{"compound": "FeCo7Pd4", "space_group": "P3m1, no. 156", "method": "r²SCAN", "near-Fermi-level density of states (DOS, window half-width ≈ 0.4 eV) [states/eV per atom]": 0.725, "degree of spin polarisation around EF [%]": -60.94, "maximum local spin moment [Bohr magnetons]": 2.935}
{"compound": "MgZn2-type ScTc2", "system": "Mg_{Sc} center, 1 out of 12", "method": "r2SCAN+SOC", "near-Fermi-level density of states (DOS, window half-width ≈ 0.4 eV) [states/eV per atom]": 0.811}
{"compound": "Ta2VO6", "space_group": "P42/mnm, no. 136", "method": "sX-LDA", "remark": "not the ground state", "magnetic moment [μ_B/atom]": 0.33}
{"compound": "KGaPo2(101) slab", "space_group": "I4/mcm, no. 140", "system": "5.5 Å slab", "method": "GGA-PBEsol", "surface energy per unit area [J/m2]": 0.15}
{"compound": "In5GaP3As3", "space_group": "Pmm2, no. 25", "system": "Te_{P} center (site 3 of 3), 1 out of 6", "method": "HSE", "remark": "doubtful", "ΔE_sub [eV]": 0.92}
{"compound": "Sn8Bi2AsP3", "space_group": "Pm, no. 6", "method": "GGA-PBEsol", "near-Fermi-level density of states (DOS, window half-width ≈ 0.4 eV) [states/eV per atom]": 0.414, "mixing energy relative to Sn4BiP2 and Sn4BiAs2 in the R-3m structure [meV/atom]": 1.919}
{"compound": "TiNbGaC", "space_group": "P-3m1", "system": "neutral Ga vacancy, 32-atom cell, from the pure elements", "method": "GGA-PBEsol", "defect formation energy [eV]": 3.01}
{"compound": "SrBiAsO5", "space_group": "P-1, no. 2", "system": "neutral V_{As} center, 32 atoms per supercell", "method": "HSE", "calculated largest spacing between adjacent energy levels near the Fermi level [eV]": 2.455, "calculated energy gap between occupied and unoccupied states [eV]": 2.455, "cell spin magnetic moment [Bohr magnetons]": 1, "maximum local spin moment [Bohr magnetons]": 0.330}